Simulation summary

AuCd2InS4 [I-42m] / PBEsol / enthalpy of formation: -0.47 eV atom⁻¹
Ba5SSe4 [Immm] / LAK (remark: doubtful: it includes the strain energy of another functional's geometry) / enthalpy of formation: -2.34 eV atom⁻¹
bismuth(III) arsenate [I4_1/a] / PBEsol / enthalpy of formation: -1.39 eV atom⁻¹ [lab value: BiAsO4 (phase not stated): formation enthalpy = -795.21 kJ/mol (298.15 K)]
SrPbSn2O6 [R3] / optB88-vdW / enthalpy of formation: -2.07 eV atom⁻¹
BaAuSi [Pmma] / optPBE-vdW (remark: doubtful: it includes the strain energy of another functional's geometry) / enthalpy of formation: -0.61 eV atom⁻¹
BaLaZnNbO6 [P1] / SevenNet-0 (machine-learned potential) / enthalpy of formation: -2.71 eV atom⁻¹
YCuAu4 [R3m] / WC (remark: doubtful: it includes the strain energy of another functional's geometry) / enthalpy of formation: -0.47 eV atom⁻¹
CdHg4Zn3Te8 [R3m] / PBEsol / enthalpy of formation: -0.25 eV atom⁻¹
CaNi2B2 [C2/c] / r²SCAN / enthalpy of formation: -0.41 eV atom⁻¹
half-Heusler HfIrAs / RPA@r2SCAN / enthalpy of formation: -0.93 eV atom⁻¹
Ag3In2GaO6 [C2/m] / WC (remark: doubtful: it includes the strain energy of another functional's geometry) / enthalpy of formation: -1.13 eV atom⁻¹
SnGeSSe [R3m] / r2SCAN+rVV10 (remark: doubtful: it includes the strain energy of another functional's geometry) / enthalpy of formation: -0.32 eV atom⁻¹
LaGaSiN [P4/nmm] / HSE06 / enthalpy of formation: -0.67 eV atom⁻¹
Na3H2F [Immm] / PET-MAD-S 1.6 (machine-learned potential) / enthalpy of formation: -1.17 eV atom⁻¹
ScRhAu4 [C2/m] / PBEsol / enthalpy of formation: -0.41 eV atom⁻¹
Cu2HgIn2Se5 [Cm] / r²SCAN / enthalpy of formation: -0.49 eV atom⁻¹
HgAlSe [P-6m2] / TPSS (remark: doubtful: it includes the strain energy of another functional's geometry) / enthalpy of formation: -0.39 eV atom⁻¹
Y2CS [P6_3/mmc] / r²SCAN / enthalpy of formation: -1.57 eV atom⁻¹
ZnTi5 [P-6m2] / r²SCAN / enthalpy of formation: 0.00 eV atom⁻¹
WMoSe3Te [P3m1] / r2SCAN+D3(BJ) / enthalpy of formation: -0.55 eV atom⁻¹
HfTiMnAu [P4mm] / HSE06 / enthalpy of formation: 0.00 eV atom⁻¹
ZrTi3N2 [Amm2] / SevenNet-0 (machine-learned potential) / enthalpy of formation: -1.30 eV atom⁻¹
PtNiCu2 [I-4m2] / r²SCAN / enthalpy of formation: -0.07 eV atom⁻¹
Zr6Ti4AgPd [I4/mmm] / PBEsol / enthalpy of formation: -0.11 eV atom⁻¹
titania [Ibam] / r²SCAN / enthalpy of formation: -3.20 eV atom⁻¹ [lab value: TiO2 (tetragonal (γ)): formation enthalpy = -944 kJ/mol (298 K)]
hafnium orthosilicate [F-43m] / mBEEF / enthalpy of formation: -3.39 eV atom⁻¹ [lab value: HfSiO4 (hafnon (zircon structure), I41/amd): formation enthalpy = -2050.6 kJ/mol (298 K, drop solution calorimetry)]
La2Ir3Ge [R-3m] / rSCAN (remark: doubtful: it includes the strain energy of another functional's geometry) / enthalpy of formation: -0.82 eV atom⁻¹
MgScCuAg3 [R3m] / r²SCAN / enthalpy of formation: -0.11 eV atom⁻¹
Mg4LaZn3 [P4/mmm] / r²SCAN / enthalpy of formation: -0.15 eV atom⁻¹
Ta2SiGe3 [P3m1] / optPBE-vdW / enthalpy of formation: 0.70 eV atom⁻¹
Au3Al [P6_3/mmc] / AM05 (remark: doubtful: it includes the strain energy of another functional's geometry) / enthalpy of formation: -0.24 eV atom⁻¹
In6P3As2Sb [Pmm2] / r²SCAN / enthalpy of formation: -0.33 eV atom⁻¹